Computed values

With rev-vdW-DF2, we obtain for the band of the C-C stretch of CH2 bonded to C and Si (mixed with the C-C stretch of CH3 bonded to C; one mode per cell) at the reacting site after the step O-H* + Si(nPr)Cl3 → O-Si(nPr)Cl2* + HCl on amorphous SiO2 with 4.1 OH per nm² (1.5 nm² cell) (remark: one small patch, and a learned potential made the glass; the product may have lower forms) a d_avg of the bonds involved in the stretching mode of 1.539 Å.